Ag₆ZnSn in Pmm2 | r2SCAN | ρ 9.78 g/cm3 | energy above the lowest-energy combination of other phases 35 meV per atom | E_coh 2.72 eV atom⁻¹ | N(EF) 0.31 per eV per atom
RaY2F8 in C2/m | r2SCAN | ρ 5.80 g/cm3 | energy above the lowest-energy combination of other phases -19 meV per atom | E_coh 5.91 eV atom⁻¹
ordered SnSe₀.₅S₀.₅ in P2₁/m | r2SCAN+rVV10 | ρ 5.59 g/cm3 | energy above the lowest-energy combination of other phases 4 meV per atom | E_coh 3.67 eV atom⁻¹
KAuSe₂ in P4/mbm | r2SCAN | ρ 5.86 g/cm3 | energy above the lowest-energy combination of other phases -51 meV per atom | E_coh 3.04 eV atom⁻¹
Cs₂RbAu₇ in Cmmm | r2SCAN | ρ 10.13 g/cm3 | energy above the lowest-energy combination of other phases -4 meV per atom | E_coh 2.90 eV atom⁻¹ | N(EF) 0.24 per eV per atom
CdAlBiTe in R3m | PBEsol | ρ 6.00 g/cm3 | energy above the lowest-energy combination of other phases 48 meV per atom | N(EF) 0.00 per eV per atom
Rb₅AuI₄ in I4/mmm | r2SCAN+rVV10 | ρ 3.98 g/cm3 | energy above the lowest-energy combination of other phases 29 meV per atom | E_coh 2.77 eV atom⁻¹
Li₄Ni₃Ti₃Sb₂O₁₆ in Cm | r2SCAN+U | ρ 4.83 g/cm3 | energy above the lowest-energy combination of other phases 24 meV per atom
MgTeO3 in R-3 | r2SCAN | ρ 4.53 g/cm3 | energy above the lowest-energy combination of other phases 51 meV per atom | E_coh 4.36 eV atom⁻¹
As2Te2Se in R-3m | rev-vdW-DF2 | ρ 6.03 g/cm3 | energy above the lowest-energy combination of other phases -15 meV per atom
Ni6AlGe in P4/mmm | r2SCAN | ρ 8.53 g/cm3 | energy above the lowest-energy combination of other phases 0 meV per atom | E_coh 4.76 eV atom⁻¹ | N(EF) 0.65 per eV per atom
Sb4Te3Se3 in R3m | r2SCAN+D4 | ρ 6.07 g/cm3 | energy above the lowest-energy combination of other phases 5 meV per atom
Sr₂La₂Cr₃MoO₁₂ in C2/m | r2SCAN | ρ 6.28 g/cm3 | energy above the lowest-energy combination of other phases 15 meV per atom | E_coh 6.05 eV atom⁻¹
TbDy2Pd in Pnma | r2SCAN | ρ 8.89 g/cm3 | energy above the lowest-energy combination of other phases -1 meV per atom | N(EF) 0.95 per eV per atom
SnSbTe₃ in R3m | r2SCAN+rVV10 | ρ 6.45 g/cm3 | energy above the lowest-energy combination of other phases 10 meV per atom | E_coh 2.93 eV atom⁻¹ | N(EF) 0.52 per eV per atom
Ge3Te4 in R-3m, no spin | r2SCAN+rVV10 | ρ 6.35 g/cm3 | E_coh 3.20 eV atom⁻¹ | N(EF) 0.589 per eV per atom
FeUO4 in Pca21 | r2SCAN+U | ρ 7.77 g/cm3 | energy above the lowest-energy combination of other phases 67 meV per atom
Li₂BaPb₃ in P6/mmm | r2SCAN | ρ 7.50 g/cm3 | energy above the lowest-energy combination of other phases 5 meV per atom | E_coh 2.78 eV atom⁻¹ | N(EF) 0.35 per eV per atom
Sr₂PbO₄ in Pbam | r2SCAN | ρ 6.75 g/cm3 | energy above the lowest-energy combination of other phases -41 meV per atom | E_coh 4.81 eV atom⁻¹
BiTaO₄ in I4₁/amd | r2SCAN+rVV10 | ρ 8.07 g/cm3 | energy above the lowest-energy combination of other phases 202 meV per atom | E_coh 5.99 eV atom⁻¹; vs observed: BiTaO4 (phase not stated): density 9.149 g/cm³ (from XRD lattice parameters)
Ba₂GeAs₂ in P2₁/c | r2SCAN | ρ 5.19 g/cm3 | energy above the lowest-energy combination of other phases -16 meV per atom | E_coh 3.84 eV atom⁻¹
Cs₂GeS₃ in C2/m | r2SCAN+rVV10 | ρ 3.61 g/cm3 | E_coh 3.64 eV atom⁻¹
BiInS2 in Pmc21 | r2SCAN+rVV10 | ρ 6.34 g/cm3 | energy above the lowest-energy combination of other phases 150 meV per atom | E_coh 3.27 eV atom⁻¹
ordered Zr₀.₅Ti₀.₅Pt₃ in P6₃/mmc | r2SCAN | ρ 17.31 g/cm3 | energy above the lowest-energy combination of other phases 17 meV per atom | E_coh 6.56 eV atom⁻¹ | N(EF) 0.13 per eV per atom